Calculated properties

(101)-oriented alpha-cristobalite SiO₂ with 4.9 Q3 Si-OH surface sites per nm², band of the O-H stretch of hydrogen-bonded OH bonded to Si (one mode per cell) at the reacting site after the step O-HfCl2(OH)* + H2O → O-HfCl(OH)2* + HCl (earlier: HfCl4 binds at O-H and loses Cl as HCl, then H2O replaces the grafted group's Cl with OH, releasing HCl), in-plane cell area of 1.6 nm² by rev-vdW-DF2 (remark: not checked against measurements; the product may have lower forms) => surface-normal component of the infrared intensity per cell 270 km/mol